First-principles data

Al$_7$P$_2$N$_3$Sb$_2$ (Cm) by PET-MAD-S 1.6 (machine-learned potential) (remark: without LO-TO splitting) -> ω$_{max}$(Γ) 674 cm-1
Ba2Au5Sb2P (P-4m2) by MACE-MPA-0 (machine-learned potential) (remark: without LO-TO splitting) -> ω$_{max}$(Γ) 157 cm-1
Sn$_2$ZrBaO$_6$ (P4mm) by MACE-MPA-0 (machine-learned potential) (remark: without LO-TO splitting) -> ω$_{max}$(Γ) 664 cm-1
In3Ga3Se4Te2 (Cm) by PET-MAD-S 1.6+D3(BJ) (machine-learned potential) (remark: without LO-TO splitting) -> ω$_{max}$(Γ) 292 cm-1
C$_6$Cl$_2$N$_2$S$_4$ (P2$_1$/c), pressurized to 4 GPa by rVV10 (remark: without LO-TO splitting) -> ω$_{max}$(Γ) 1534 cm-1
KrF$_3$ (P2$_1$/c), pressurized to 1.5 GPa by PET-MAD-S 1.6+D3(BJ) (machine-learned potential) (remark: without LO-TO splitting) -> ω$_{max}$(Γ) 608 cm-1
ordered Ag$_2$Sn$_{0.5}$Si$_{0.5}$S$_3$ (Cm) by PET-OMat-S (machine-learned potential) (remark: without LO-TO splitting) -> ω$_{max}$(Γ) 515 cm-1
K5HCl4 (R-3m) by DFT (PBEsol) (remark: without LO-TO splitting) -> ω$_{max}$(Γ) 647 cm-1
C24H16S2 (P21), at 1 GPa by rVV10 (remark: without LO-TO splitting) -> ω$_{max}$(Γ) 3122 cm-1
Al$_3$Co$_4$Si (P4/mmm) by DFT (PBEsol) (remark: without LO-TO splitting) -> ω$_{max}$(Γ) 416 cm-1
C4H4N8 (P21/c), at 6 GPa by PET-MAD-S 1.6+D3(BJ) (machine-learned potential) (remark: without LO-TO splitting) -> ω$_{max}$(Γ) 3341 cm-1
HfAlN (P4/nmm) by BEEF-vdW (remark: without LO-TO splitting) -> ω$_{max}$(Γ) 511 cm-1